Simulation summary

According to r2SCAN+rVV10, ZrTi2O [Cmmm] has a cell volume per atom of 15 Å³/atom.
According to DFT (r2SCAN), RbTi2OSe2 [P4/mmm] has a ΔEf of -1.9 eV/atom.
At the DFT (r2SCAN) level, a (0001)-oriented Fe7Ga3 surface [R-3m] (slab: large) shows an adsorption energy E_ads of H at the r2SCAN level of -0.44 eV, a r2SCAN-calculated adsorption energy E_ads for CH3 of 0.65 eV and a difference in adsorption energy (H minus CH3) at the r2SCAN level of -1.09 eV.
At the DFT (r2SCAN) level, BaB2O4 [Pbcn] shows a degree of elongation of the equilibrium particle shape of 1.533, a flatness of the equilibrium crystal habit of 1.58, a Wulff area fraction of the main facet family of 41 %, an average surface energy γ_avg of the Wulff particle of 0.45 J/m², an E_form (5 nm NP) of -2.825 eV/atom and a degree of sphericity of the equilibrium crystal habit of 0.82.